DFT results

Crystal; Case; Method; Remark; Result
otherwise Cl-covered Si(001)-2×1; "reaction SiCl2(g) → SiCl2* (addition to dangling bonds; the Si atom bridges the two sites) at the two atoms of one dimer (bare Si and bare Si), 2.36 nm² cell"; transition-state theory on HSE06-D3(BJ)//r2SCAN+rVV10; "r2SCAN+rVV10 missed its lab check on barriers; a barrierless path may exist; a lower path may exist; the saddle may be that of another motion"; "log10 of the rate constant in s⁻¹ from the adsorbed state at 400 °C 11.9; log10 of the rate constant in s⁻¹ from the adsorbed state at 600 °C 12.1; log10 of the rate constant in s⁻¹ from the adsorbed state at 800 °C 12.3; log10 of the rate constant in s⁻¹ from the adsorbed state at 1000 °C 12.4"
strained Si₀.₅Ge₀.₅(001)-(2×1):H, lattice-matched in plane to Si (strain −2.0%); "reaction Si3H8(g) + H* → SiH3* + Si2H6(g) (exchange with a surface group; the molecule's Si atom gives one of its own H atoms to the leaving group, and takes the surface's) at a surface Si atom, 2.36 nm² cell"; transition-state theory on ωB97M-V//r2SCAN+rVV10 with a CCSD(T) cluster correction; "not checked against measurements; a higher saddle may lie on the way; one random arrangement of the alloy"; "log10 of the rate constant in s⁻¹ from the adsorbed state at 800 °C 3.0; log10 of the rate constant in s⁻¹ from the adsorbed state at 1000 °C 4.6"
non-crystalline SiO₂ with 4.1 surface OH per nm²; "reaction O-H* + O-Zr(NEtMe)3* → (O)2Zr(NEtMe)2* + HNEtMe (later ligand exchange; following O-H* + Zr(NEtMe)4 → O-Zr(NEtMe)3* + HNEtMe; the grafted Zr is bonded to one O of the surface), 1.45 nm² cell"; transition-state theory on rev-vdW-DF2//r2SCAN+rVV10; "r2SCAN+rVV10 missed its lab check on barriers; may be largely strain; one patch of a glass that a learned potential made"; "common logarithm of the reaction rate constant over the barrier (s⁻¹) at T = 100 °C 11.8; common logarithm of the reaction rate constant over the barrier (s⁻¹) at T = 200 °C 12.0"